| Formula | System | Functional | Remark | Result |
|---|---|---|---|---|
| Ga₂O₃ (amorphous) | O atom (bonded to 3 Ga; 2.74 Å from the defect) at interstitial H (charge +1; as a hydroxyl; nearest metals Ga at 2.4 Å, Ga at 2.5 Å, Ga at 3.0 Å, Ga at 3.3 Å and Ga at 3.4 Å) | HSE06 on r2SCAN geometries | such values missed their lab check; a learned potential made the glass | electric quadrupole coupling constant C_Q of the O-17 nucleus 4.16 MHz |
| amorphous InGaZnO4 of low density (5.53 g/cm³) | O atom (bonded to 1 In, 1 Ga and 2 Zn; 3.54 Å from the defect) at interstitial H (charge +1; as a hydroxyl; nearest metals In at 2.6 Å, In at 2.6 Å, Ga at 2.8 Å, Zn at 3.1 Å and In at 3.1 Å) | r2SCAN meta-GGA | such values missed their lab check; a learned potential made the glass; includes a lasting rearrangement of the glass | electric quadrupole coupling constant C_Q of the O-17 nucleus 2.78 MHz; EFG tensor asymmetry 0.47 |
| amorphous In-Ga-Zn oxide (In:Ga:Zn = 2:1:1) | O atom (bonded to 2 In and 1 Zn; 2.91 Å from the defect) at an O vacancy (charge 0; the missing O was bonded to 2 In and 2 Zn; nearest metals In at 1.3 Å, In at 1.8 Å, Zn at 2.3 Å, Zn at 2.7 Å and Ga at 3.5 Å) | LAK on r2SCAN geometries | such values missed their lab check; a learned potential made the glass; includes a lasting rearrangement of the glass | electric quadrupole coupling constant C_Q of the O-17 nucleus 3.37 MHz |
| amorphous In-Ga-Zn oxide (In:Ga:Zn = 4:2:3) | O atom (bonded to 3 In and 1 Zn; 3.72 Å from the defect) at an O vacancy (charge +2; the missing O was bonded to 2 In, 1 Ga and 1 Zn; nearest metals In at 2.0 Å, Zn at 2.3 Å, Ga at 2.3 Å, In at 2.7 Å and In at 3.4 Å) | LAK on r2SCAN geometries | such values missed their lab check; a learned potential made the glass; the structure isn't a minimum in HSE06; the sign means little, as η is near 1 | electric quadrupole coupling constant C_Q of the O-17 nucleus 1.61 MHz |
| amorphous In-Ga oxide (In:Ga = 1:2) | O atom (bonded to 1 In and 2 Ga; 3.78 Å from the defect) at an O vacancy (charge +2; the missing O was bonded to 1 In and 2 Ga; nearest metals Ga at 1.8 Å, Ga at 2.2 Å, In at 2.7 Å, Ga at 3.5 Å and Ga at 3.5 Å) | r2SCAN meta-GGA | such values missed their lab check; a learned potential made the glass; includes a lasting rearrangement of the glass | electric quadrupole coupling constant C_Q of the O-17 nucleus -4.75 MHz; EFG tensor asymmetry 0.49 |
| amorphous phase of In-Ga-Zn-O with 3:1:2 cation stoichiometry | O atom (bonded to 1 In, 1 Ga and 2 Zn at 1.83 to 2.34 Å), melt-quench model no. 5, without defects | r2SCAN with semicore states | such values missed their lab check; a learned potential made the glass; the sign means little, as η is near 1 | electric quadrupole coupling constant C_Q of the O-17 nucleus 3.31 MHz |
| amorphous phase of In-Ga-Zn-O with 1:4:1 cation stoichiometry | O atom (bonded to 2 Ga and 1 Zn; 3.18 Å from the defect) at an O vacancy holding one H (charge +1; as H on metal; the missing O was bonded to 1 In and 2 Ga; nearest metals Ga at 1.9 Å, In at 2.5 Å, Ga at 2.9 Å, Ga at 2.9 Å and Ga at 3.3 Å) | LAK on r2SCAN geometries | such values missed their lab check; a learned potential made the glass | electric quadrupole coupling constant C_Q of the O-17 nucleus 5.64 MHz |
| amorphous phase of In-Ga-Zn-O with 10:1:1 cation stoichiometry | O atom (bonded to 4 In; 2.54 Å from the defect) at an O vacancy (charge +2; the missing O was bonded to 3 In and 1 Zn; nearest metals Zn at 2.1 Å, In at 2.2 Å, In at 2.3 Å, In at 2.3 Å and Ga at 3.4 Å) | HSE06 on r2SCAN geometries | such values missed their lab check; a learned potential made the glass | electric quadrupole coupling constant C_Q of the O-17 nucleus 3.60 MHz |
| amorphous In-Zn-O with In:Zn = 1:1 | O atom (neighbours Zn at 1.91 Å (which has 4 O), Zn at 1.97 Å (4 O), Zn at 2.07 Å (4 O), In at 2.20 Å (5 O); 2.55 Å from the defect) at interstitial H (charge -1; as H on metal; nearest metals Zn at 1.7 Å, In at 1.8 Å, Zn at 2.5 Å, In at 2.8 Å and Zn at 3.3 Å) | LAK on r2SCAN geometries | such values missed their lab check; a learned potential made the glass; usually not the lowest form at this charge | electric quadrupole coupling constant C_Q of the O-17 nucleus -2.50 MHz; EFG tensor asymmetry 0.29 |
| amorphous In-Ga-O with In:Ga = 3:1 | O atom (bonded to 4 In at 2.07 to 2.43 Å), melt-quench model no. 3, without defects | r2SCAN with semicore states | such values missed their lab check; a learned potential made the glass | electric quadrupole coupling constant C_Q of the O-17 nucleus -2.44 MHz |
| amorphous Ga-Zn oxide (Ga:Zn = 5:1) | O atom (bonded to 4 Ga; 3.63 Å from the defect) at interstitial H (charge -1; as H on metal; nearest metals Ga at 1.6 Å, Ga at 2.5 Å, Ga at 2.8 Å, Ga at 3.0 Å and Ga at 3.3 Å) | HSE06 on r2SCAN geometries | such values missed their lab check; a learned potential made the glass; usually not the lowest form at this charge | electric quadrupole coupling constant C_Q of the O-17 nucleus 2.40 MHz |
| amorphous phase of In-Ga-Zn-O with 5:1:3 cation stoichiometry | O atom (bonded to 2 In and 1 Zn; to 1 In and 2 Zn without the defect; 2.71 Å from the defect) at an O vacancy holding two H (charge 0; as two H on metals; the missing O was bonded to 3 In and 1 Zn; nearest metals In at 2.0 Å, In at 2.5 Å, Zn at 2.5 Å, In at 2.7 Å and In at 2.8 Å) | HSE06 on r2SCAN geometries | such values missed their lab check; a learned potential made the glass; includes a lasting rearrangement of the glass | electric quadrupole coupling constant C_Q of the O-17 nucleus 4.75 MHz |
| amorphous In-Ga-Zn oxide (In:Ga:Zn = 3:1:1) | O atom (bonded to 3 In; 3.45 Å from the defect) at an O vacancy (charge +2; the missing O was bonded to 3 In and 1 Ga; nearest metals Ga at 2.1 Å, In at 2.5 Å, In at 2.5 Å, In at 2.7 Å and In at 3.3 Å) | r2SCAN meta-GGA | such values missed their lab check; a learned potential made the glass | electric quadrupole coupling constant C_Q of the O-17 nucleus 4.25 MHz; EFG tensor asymmetry 0.18 |
| amorphous In-Ga-O with In:Ga = 1:1 | O atom (neighbours Ga at 1.90 Å (which has 5 O), In at 2.10 Å (6 O), In at 2.13 Å (5 O), Ga at 2.24 Å (5 O); 3.43 Å from the defect) at an O vacancy holding one H (charge +1; as H on metal; the missing O was bonded to 1 In and 2 Ga; nearest metals Ga at 1.8 Å, In at 2.0 Å, Ga at 2.7 Å, Ga at 3.0 Å and In at 3.2 Å) | LAK on r2SCAN geometries | such values missed their lab check; a learned potential made the glass | electric quadrupole coupling constant C_Q of the O-17 nucleus 2.50 MHz; EFG tensor asymmetry 0.73 |
| amorphous phase of In-Ga-Zn-O with 2:1:2 cation stoichiometry | O atom (bonded to 3 In and 1 Ga; 3.28 Å from the defect) at an O vacancy holding one H (charge +1; as H on metal; the missing O was bonded to 1 In, 1 Ga and 2 Zn; nearest metals Zn at 2.0 Å, Zn at 2.0 Å, Ga at 2.2 Å, In at 2.9 Å and Zn at 3.1 Å) | r2SCAN meta-GGA | such values missed their lab check; a learned potential made the glass; includes a lasting rearrangement of the glass | electric quadrupole coupling constant C_Q of the O-17 nucleus 3.03 MHz; EFG tensor asymmetry 0.54 |
| amorphous Ga-Zn-O with Ga:Zn = 1:5 | O atom (bonded to 4 Zn; 2.50 Å from the defect) at an O vacancy holding one H (charge -1; as H on metal; the missing O was bonded to 4 Zn; nearest metals Zn at 1.7 Å, Zn at 2.1 Å, Zn at 2.2 Å, Zn at 2.7 Å and Ga at 3.1 Å) | HSE06 on r2SCAN geometries | such values missed their lab check; a learned potential made the glass; it may ionize in a larger cell; metals trap two of the electrons, and in HSE06 such forms are almost never as stable as charge +1 | electric quadrupole coupling constant C_Q of the O-17 nucleus 3.01 MHz |